At the r²SCAN level, Fe substituting for W in scheelite-type BaWO4 in I41/a (1 in 4) shows a lattice constant a of 5.577 Å, a lattice constant c of 12.80 Å, a mean distance from the doped site to its 4 nearest neighbours of 1.644 Å and a change in volume per atom of -1.448 %.
At the r²SCAN level, a Ga_Zn center (site 2 of 2) in Cd1 Mg1 O3 Zn1 in P2/m (dopant: Ga, 12.5%) shows a lattice constant a of 5.459 Å, a lattice constant b of 3.128 Å, a lattice constant c of 7.668 Å, a mean distance from the doped site to its 6 nearest neighbours of 2.025 Å and a change in volume per atom of 0.553 %.
At the r²SCAN level, an Y_Sc center in H1 S1 Sc1 in P-6m2 (substitution level 1/8) shows a lattice constant a of 3.533 Å, a lattice constant c of 3.557 Å, a mean distance from the doped site to its 3 nearest neighbours of 2.132 Å and a change in volume per atom of 2.838 %.
At the r²SCAN level, a Ge_Ga center (8-fold site) in Co4 Ga3 Mg1 in R-3m (substitution level 1/12) shows a lattice constant a of 4.055 Å, a lattice constant c of 19.85 Å, a mean distance from the doped site to its 8 nearest neighbours of 2.419 Å and a change in volume per atom of 0.038 %.
At the r²SCAN level, a Ta_Mo center in Fe1 Mo1 O4 in F-43m (substitution level 1/4) shows a lattice constant a of 8.494 Å, a mean distance from the doped site to its 4 nearest neighbours of 1.840 Å and a change in volume per atom of 0.527 %.
According to r²SCAN, Cr substituting for Sn in Ta3Sn in Pm-3n (1 in 8) has a lattice constant a of 5.272 Å, a mean distance from the doped site to its 12 nearest neighbours of 2.861 Å and a change in volume per atom of -1.241 %.
At the r²SCAN level, Zr6AuBi2 in P31m shows a lattice constant a of 7.911 Å and a lattice constant c of 3.834 Å.
According to GGA-PBEsol, a Eu_La center in delafossite LaCuO2 in R-3m (dopant: Eu, 25%) has a lattice constant a of 3.784 Å, a lattice constant c of 16.75 Å, a mean distance from the doped site to its 6 nearest neighbours of 2.370 Å and a change in volume per atom of -2.098 %.
At the r²SCAN level, Si substituting for Ga (site 1 of 2) in Ga2AlAs3 in C2221 (1 in 8) shows a lattice constant a of 5.711 Å, a lattice constant b of 16.82 Å, a lattice constant c of 5.705 Å, a mean distance from the doped site to its 4 nearest neighbours of 2.406 Å and a change in volume per atom of 0.131 %.
According to r²SCAN, a Bi_Zn center in Zn2SiO4 phase II (substitution level 1/8) has a lattice constant a of 7.251 Å, a lattice constant c of 6.375 Å, a mean distance from the doped site to its 4 nearest neighbours of 2.316 Å and a change in volume per atom of 5.751 %.
At the r²SCAN level, Cd substituting for Ga in AgCu2GaS4 in Pmn21 (1 in 4) shows a lattice constant a of 7.602 Å, a lattice constant b of 6.471 Å, a lattice constant c of 6.355 Å, a mean distance from the doped site to its 4 nearest neighbours of 2.510 Å and a change in volume per atom of 1.495 %.
At the r²SCAN level, N1 Pt1 V3 in C2/m shows a lattice constant a of 10.16 Å, a lattice constant b of 2.780 Å, a lattice constant c of 9.618 Å, a density of 10.12 g/cm³, a mean distance to the nearest neighbour of 2.106 Å and a β of the conventional cell of 119.0 °.
According to r²SCAN, Sn substituting for Bi in La2BiO2 in I4/mmm (1 in 5) has a lattice constant a of 4.063 Å, a lattice constant c of 14.38 Å, a mean distance from the doped site to its 20 nearest neighbours of 3.939 Å and a change in volume per atom of 0.322 %.
According to r²SCAN, Al2 In3 N2 P3 in R3m has a lattice constant a of 3.790 Å, a lattice constant c of 46.46 Å, a density of 4.476 g/cm³, a mean distance to the nearest neighbour of 2.215 Å and a shortest distance between two atoms of 1.869 Å.
At the r²SCAN level, a Na_Sr center in H6 Os1 Sr2 in Fm-3m (substitution level 1/8) shows a lattice constant a of 7.608 Å, a mean distance from the doped site to its 12 nearest neighbours of 2.726 Å and a change in volume per atom of -0.338 %.
At the r²SCAN level, a P_Te center (next to 2 Cd and 2 Zn) in Cd3 Se1 Te4 Zn2 in F222 (substitution level 1/12) shows a lattice constant a of 6.187 Å, a lattice constant b of 6.212 Å, a lattice constant c of 31.60 Å, a mean distance from the doped site to its 4 nearest neighbours of 2.417 Å and a change in volume per atom of -2.434 %.
According to r²SCAN, As substituting for Si (next to 2 Ir, 2 Ni, 2 Pt and 2 Si) in IrPtNi2Si4 in Pm (12.5% As) has a lattice constant a of 7.862 Å, a lattice constant b of 3.516 Å, a lattice constant c of 7.935 Å, a mean distance from the doped site to its 8 nearest neighbours of 2.572 Å and a change in volume per atom of 1.868 %.
According to r²SCAN, a Ga_Cu center in Au3 Cu1 in Pm-3m (dopant: Ga, 25%) has a lattice constant a of 4.030 Å, a mean distance from the doped site to its 12 nearest neighbours of 2.864 Å and a change in volume per atom of 1.506 %.
At the r²SCAN level, a Hf_La center in La2 Ni1 Ru3 in R-3m (substitution level 1/8) shows a lattice constant a of 5.301 Å, a lattice constant c of 13.22 Å, a mean distance from the doped site to its 16 nearest neighbours of 3.083 Å and a change in volume per atom of -1.768 %.
At the r2SCAN+D3(BJ) level, a C_N center in At1 N1 Th1 in P4/nmm (substitution level 1/8) shows a lattice constant a of 4.157 Å, a lattice constant c of 9.625 Å, a mean distance from the doped site to its 4 nearest neighbours of 2.399 Å and a change in volume per atom of 0.603 %.
According to r²SCAN, a Pb_Ta center in 211 MAX phase Ta2AlC (substitution level 1/16) has a lattice constant a of 3.089 Å, a lattice constant c of 14.17 Å, a mean distance from the doped site to its 3 nearest neighbours of 2.690 Å and a change in volume per atom of 2.475 %.
According to GGA-PBEsol, O substituting for F (site 1 of 2) in In2TiF6 in C2/m (1 in 18) has a lattice constant a of 6.770 Å, a lattice constant b of 7.302 Å, a lattice constant c of 6.330 Å, a mean distance from the doped site to its nearest neighbour of 1.773 Å and a change in volume per atom of -4.176 %.
At the GGA-PBEsol level, a Fe_Co center (site 3 of 3) in Co3 Ni1 Si4 in P4/mmm (dopant: Fe, 16.7%) shows a lattice constant a of 3.896 Å, a lattice constant c of 5.555 Å, a mean distance from the doped site to its 8 nearest neighbours of 2.401 Å and a change in volume per atom of 0.164 %.
At the r²SCAN level, Pb substituting for In (next to 2 P and 2 Sb) in In5P2AsSb2 in I-4m2 (1 in 25) shows a lattice constant a of 4.404 Å, a lattice constant c of 31.09 Å and a change in volume per atom of 1.022 %.